{"compound": "SrAuAg", "space_group": "P-6m2", "system": "(11-20) surface, 4.7 Å thick", "method": "LDA", "density of states within about 0.2 eV of the Fermi level [states/eV per atom]": 0.447}
{"compound": "Y7Pt2Se2", "space_group": "Imm2", "system": "(010) surface, 15.1 Å film", "method": "r²SCAN+SOC", "density of states within about 0.2 eV of the Fermi level [states/eV per atom]": 0.906}
{"compound": "Ba2TmCu3O6", "space_group": "P4/mmm", "system": "(1 0 1) surface, 7.3 Å thick", "method": "PBEsol", "density of states within about 0.2 eV of the Fermi level [states/eV per atom]": 0.715, "spin polarisation near the Fermi level [%]": -80.55, "largest spin moment on one atom [μB]": 1.706}
{"compound": "Pd3AsSe", "space_group": "C2/m", "system": "(0 0 1) surface, 12.8 Å thick", "method": "HSE03", "density of states within about 0.2 eV of the Fermi level [states/eV per atom]": 0.524}
{"compound": "V3Cr2Ru", "space_group": "P4/mmm", "system": "(101) surface, 5.5 Å film", "method": "HSE06", "density of states within about 0.2 eV of the Fermi level [states/eV per atom]": 0.588}
{"compound": "Hf2Ti3Ge4", "space_group": "P2_1/c", "system": "(1 0 0) surface, 12.9 Å thick", "method": "optB88-vdW", "density of states within about 0.2 eV of the Fermi level [states/eV per atom]": 0.754}
{"compound": "CaRhBi2", "space_group": "P4/nmm", "system": "(100) surface, 6.8 Å film", "method": "r²SCAN+SOC", "density of states within about 0.2 eV of the Fermi level [states/eV per atom]": 0.502}
{"compound": "Rh6CoPt2", "space_group": "C2/m", "system": "(100) surface, 21.6 Å film", "method": "PBEsol", "density of states within about 0.2 eV of the Fermi level [states/eV per atom]": 1.499, "spin polarisation near the Fermi level [%]": 1.87, "largest spin moment on one atom [μB]": 1.849}
{"compound": "LaTa2Ru3", "space_group": "P4/mmm", "system": "(110) surface, 6.6 Å film", "method": "TM", "density of states within about 0.2 eV of the Fermi level [states/eV per atom]": 1.166}
{"compound": "CaIrGaAl", "space_group": "R3m", "system": "(11-20) surface, 17.1 Å thick", "method": "BEEF-vdW", "density of states within about 0.2 eV of the Fermi level [states/eV per atom]": 0.543}
{"compound": "SrLa4Pt4", "space_group": "I4/m", "system": "(1 0 0) surface, 9.5 Å thick", "method": "r²SCAN", "density of states within about 0.2 eV of the Fermi level [states/eV per atom]": 0.636}
{"compound": "SrPt2In2", "space_group": "C2/m", "system": "(010) surface, 8.8 Å film", "method": "r²SCAN+SOC", "density of states within about 0.2 eV of the Fermi level [states/eV per atom]": 0.510}
{"compound": "MnIr2Al4", "system": "(0001) surface slab, thickness: approx. 13 Å, indexing: ordered cell, substitution: Ga for outermost Al", "method": "LDA", "density of states within about 0.2 eV of the Fermi level [states/eV per atom]": 0.546, "spin polarisation near the Fermi level [%]": -41.61, "largest spin moment on one atom [μB]": 2.867}
{"compound": "MgLa2", "space_group": "Cmcm", "method": "HSE06", "density of states within about 0.2 eV of the Fermi level [states/eV per atom]": 0.976}
{"compound": "WRu5", "space_group": "P-62m", "system": "(10-10) surface, 4.1 Å thick", "method": "PBEsol", "density of states within about 0.2 eV of the Fermi level [states/eV per atom]": 1.283}
{"compound": "HfPd2Cu", "space_group": "I4/mmm", "system": "(1 0 0) surface, 9.8 Å thick", "method": "PBEsol", "density of states within about 0.2 eV of the Fermi level [states/eV per atom]": 0.701}
{"compound": "Zr4Sb2AsP", "space_group": "P-3m1", "system": "(11-20) surface, 9.6 Å thick", "method": "HSEsol", "density of states within about 0.2 eV of the Fermi level [states/eV per atom]": 0.345}
{"compound": "LaNi2In", "space_group": "R-3m", "system": "(11-20) surface, 11.1 Å thick", "method": "PBEsol", "density of states within about 0.2 eV of the Fermi level [states/eV per atom]": 0.775}
{"compound": "NbSiSe", "space_group": "P4/nmm", "system": "2D sheet, 3-layer-thick film", "method": "HSE06+D3(BJ)", "density of states within about 0.2 eV of the Fermi level [states/eV per atom]": 0.312}
{"compound": "Cr3Co", "space_group": "Cmcm", "system": "(0 0 1) surface, 8.0 Å thick", "method": "r²SCAN", "remark": "doubtful", "density of states within about 0.2 eV of the Fermi level [states/eV per atom]": 0.898, "spin polarisation near the Fermi level [%]": 41.31, "largest spin moment on one atom [μB]": 2.775}
{"compound": "MgYAu4Zn2", "space_group": "R-3m", "method": "PBEsol", "density of states within about 0.2 eV of the Fermi level [states/eV per atom]": 0.374}
{"compound": "Hf3Pt2NiAl3", "space_group": "P-62m", "system": "(10-10) surface, 12.2 Å thick", "method": "r²SCAN", "remark": "doubtful", "density of states within about 0.2 eV of the Fermi level [states/eV per atom]": 0.520}
{"compound": "TaNbNi", "space_group": "Fmmm", "method": "HSE06", "density of states within about 0.2 eV of the Fermi level [states/eV per atom]": 0.791}
{"compound": "Au4Ag5In", "system": "(100) surface slab, ~7 Å thick, indexed on the ordered crystal's axes", "method": "TM", "remark": "doubtful", "density of states within about 0.2 eV of the Fermi level [states/eV per atom]": 0.226}
{"compound": "LaSb", "system": "(110) surface slab, film thickness ~15 Å", "method": "HSE03", "remark": "doubtful", "density of states within about 0.2 eV of the Fermi level [states/eV per atom]": 0.360}
{"compound": "Cu3Sn2Bi", "space_group": "P6_3/mmc", "system": "(10-10) surface, 10.9 Å thick", "method": "PBEsol", "remark": "doubtful", "density of states within about 0.2 eV of the Fermi level [states/eV per atom]": 0.368}
{"compound": "Zr2PtPdGa2", "space_group": "P-6m2", "system": "(11-20) surface, 8.9 Å thick", "method": "PBEsol", "density of states within about 0.2 eV of the Fermi level [states/eV per atom]": 0.766}
{"compound": "Ta4WC5", "system": "(100) surface slab, film thickness ~14 Å, {211}-oriented with respect to the parent cubic axes", "method": "HISS", "density of states within about 0.2 eV of the Fermi level [states/eV per atom]": 0.342}
{"compound": "Sr4Cu2Al3", "space_group": "C2/m", "system": "(0 1 0) surface, 4.0 Å thick", "method": "PBEsol", "density of states within about 0.2 eV of the Fermi level [states/eV per atom]": 0.805}
{"compound": "SrNi4Sn2", "system": "(101) surface slab, thickness of about 8 Å, with substitution of the outermost Ni by Pd", "method": "HISS", "density of states within about 0.2 eV of the Fermi level [states/eV per atom]": 0.361}
{"compound": "TiNi5", "system": "(010) surface slab, thickness of about 10 Å, with substitution of the outermost Ni by Pd", "method": "BEEF-vdW", "density of states within about 0.2 eV of the Fermi level [states/eV per atom]": 0.699}
{"compound": "Hf2Zr2C3", "space_group": "P-1", "system": "(0 0 1) surface, 11.2 Å thick", "method": "MS-B86bl", "density of states within about 0.2 eV of the Fermi level [states/eV per atom]": 0.625}